r²SCAN+rVV10 predicts that S-site Si in free-standing 2H-MoS2 single layer (remark: such values missed their lab check) has an acceptor ionization energy (0/-) of 0.81 eV, a (0/-) level's depth below the conduction band minimum of 0.96 eV, an absolute (0/-1) transition level (vacuum level = 0) of -5.35 eV, a (-/2-) level relative to the valence band maximum of 2.41 eV, a (-/2-) level's depth below the conduction band minimum of -0.65 eV and an absolute (-1/-2) transition level (vacuum level = 0) of -3.75 eV.
r²SCAN on HSE06 geometries gives a Cr-for-Si substitution in α-quartz silica (P3221, no. 154) (charge 0, spin 1, about C2 symmetry, nucleus: O with 2 Si at 1.61 Å, 4.04 Å from the atom with the most spin, mean of 2 alike) (remark: in a test radical the isotropic part was over 25% off the all-electron value) an isotropic ¹⁷O HFCC of -0.80 MHz and an anisotropic ¹⁷O hyperfine coupling constant b (A∥ = a + 2b) of -0.23 MHz.
PBE0-D3(BJ) on r²SCAN+rVV10 geometries gives the reaction Si-C + H2O → Si-OH + H-C of one molecule with one Si-C bond in Si46N32C26H28 model of a-SiCN:H at 21 at% H (one typical bond, r = 1.9 Å, θ(Si–C–X) = 107°/110°/112°, nearest neighbors of attacked Si: 2 N and 2 C, of leaving C: 2 H and 2 Si) (remark: the glass is a bond-switching model; this glass's gap and easiest reactions may be those of defects) a calculated Γ-point band gap of the cell before the molecule is introduced of 3.19 eV, a calculated zone-centre energy gap of the cell before the neighbouring molecule reacts of 2.94 eV, a calculated gamma-point energy gap of the simulation cell at the TS geometry of 3.32 eV and a calculated zone-centre energy gap of the cell at the product geometry of 3.30 eV.
r²SCAN+rVV10//rev-vdW-DF2 gives Si2H6(ads) → 2 SiH3(ads) on Ru(0001) with 11.8 preadsorbed Si atoms per nm² (lateral cell area: 1.02 nm²) (remark: not checked against measurements; the surface itself rearranges; the layer rearranges into a lower form than its reference; the layer has a lower arrangement that the search missed) a ΔrE for separately adsorbed species of -2.00 eV.